Simulation summary

At the r2SCAN+rVV10 level, AuAlSe₂ (space group I4̄2m) shows a calculated least direct gap of 2.32 eV and a calculated band gap with spin-orbit coupling of 2.04 eV. According to DFT-r2SCAN, Ca₂AuSi₃ (space group Fmmm) has a mean Bader charge (Ca) of 1.43 e, a mean Bader charge (Au) of -1.50 e and a mean Bader charge (Si) of -0.45 e.